cesium dicyanamide (P1) | DFT-HSE06 | calculated band gap Eg: 3.37 eV
strontium tellurite (R3m) | DFT-HSE06 | calculated band gap Eg: 2.31 eV